the TiSi (101) surface in No. 62 (outer planes as cut: Ti/Ti/TiSi/Si at depths of 0.0/0.4/1.4/1.8 Å, axes: 6.5 × 3.6 × 5.0 Å) was studied in RPBE//rev-vdW-DF2 (remark: not checked against measurements), where its surface energy (at mid-range chemical potentials) equals 2.63 J/m².

The reaction O-H* + CoCp2 → O-Co(C5H5)* + CpH (first ligand exchange) on hydroxylated alpha-Al2O3 (0001) surface with 15.3 bridging OH groups per square nanometre (1.37 nm² cell) was studied in HSE06-D3(BJ)//r²SCAN+rVV10 (remark: not checked against measurements; its electronic state is in doubt), where its reaction energy (from the separated reactants to the separated products) equals 0.13 eV and its reaction energy (from the separated reactants to the separated products, at the best site found) equals -0.25 eV.

Within r²SCAN with semicore states, a Ga atom (bonded to 4 O at 1.82 to 1.90 Å) in amorphous InGaZnO4 of low density (4.75 g/cm³) (defect-free, quenched sample 8) (remark: such values missed their lab check; a learned potential made the glass) is found to have a quadrupole coupling C_Q of ⁷¹Ga of -20.9 MHz.

Within HISS, Tl at a substitutional site in diamond cubic Si (net spin 1 μB at charge 0 and 0 μB at charge -1) (remark: such barriers missed their lab check, and real ones can be far lower) is found to have a classical capture barrier from the configuration-coordinate curves (electron capture at charge 0) of 1.07 eV.

Within HSE06 (partly with r²SCAN force constants) + T-matrix and Boltzmann transport, a P atom occupying a B lattice site in cubic BAs in No. 216 (charge +1, 1 unpaired electron, no free-carrier scattering, 1e20 defects/cm³) (remark: the same calculation in r2SCAN missed its lab check on dopants that give free carriers; leaves out scattering by the defect's spin or reorientation; rough, as its electronic state depends on the k-points) is found to have a lattice thermal conductivity at 300 K (with only the defect's mass change) of 807 W/(m K) and a lattice thermal conductivity at 300 K (with only the defect's force-constant change) of 125 W/(m K).

HexSH adsorbed on 4H-SiC(0001), with one OH on each top Si atom (coverage 0.56 per nm², intact) was studied in r²SCAN+rVV10 (remark: an idealized termination), where its net Bader charge on the adsorbate equals 0.03 e and its vacuum level shift on adsorption equals -0.08 eV.

a 4-layer stack of H-MoTe2 in AbA BcB CaC AcA stacking (sites lettered from the bottom, anions in capitals) was studied in optB86b-vdW (remark: not checked against measurements), where its spacing between the facing atomic planes of layers 1 and 2 (from the bottom) equals 3.446 Å, its spacing between the facing atomic planes of layers 2 and 3 (from the bottom) equals 3.449 Å and its spacing between the facing atomic planes of layers 3 and 4 (from the bottom) equals 3.404 Å.

Within HSE06, a pair made of a Sn atom occupying a Hf lattice site and an O vacancy in monoclinic HfO2 in No. 14 (on the O site with 3 Hf neighbours at a mean 2.08 Å, net spin 1 μB at charge -1 and 0 μB at charge -2) (remark: such energies were too low in their lab check) is found to have a vertical photoionization energy (electron release from charge -2) of 1.39 eV.